{"compound": "Sn3SSe5", "space_group": "Cm", "system": "freestanding sheet, layer count 2", "method": "PET-OMAD-S+D3(BJ) (machine-learned potential)", "energy of cleavage [J/m²]": 0.6}
{"compound": "MoSeTe", "space_group": "P-3m1", "system": "freestanding sheet, 1L", "method": "PBE+D3(BJ)", "energy of cleavage [J/m²]": 0.6}
{"compound": "ordered InTe0.25Se0.25S0.5", "space_group": "Cm", "system": "freestanding sheet, layer count 2", "method": "r²SCAN+D3(BJ)", "energy of cleavage [J/m²]": 0.2}
{"compound": "BiSbSeTe2", "space_group": "C2/m", "system": "freestanding sheet, layer count 2", "method": "PET-OMat-S+D3(BJ) (machine-learned potential)", "energy of cleavage [J/m²]": 0.4}
{"compound": "ZrLaBr2", "space_group": "R3m", "system": "freestanding sheet, layer count 2", "method": "PBE+D3(BJ)", "energy of cleavage [J/m²]": 0.3}
{"compound": "silicon diphosphide", "space_group": "Pbam", "system": "freestanding sheet, layer count 2", "method": "PET-OMat-S+D3(BJ) (machine-learned potential)", "energy of cleavage [J/m²]": 0.4}
{"compound": "zirconium ditelluride", "space_group": "P-3m1", "system": "freestanding sheet, layer count 5", "method": "PBE+D3(BJ)", "energy of cleavage [J/m²]": 0.6}
{"compound": "BiSb3Se4Te2", "space_group": "Pm", "system": "sheet, 2 layers", "method": "r²SCAN+D3(BJ)", "energy of cleavage [J/m²]": 0.3}